| crystal | symmetry | method | lowest optical-branch frequency at the BZ center (negative for an imaginary mode) [cm^-1] | ε_∞ (isotropic average) | isotropically averaged refractive index n(λ → ∞) |
|---|---|---|---|---|---|
| Ca4ClF7 | Pm | r2SCAN meta-GGA | 70.93 | 2.295 | 1.515 |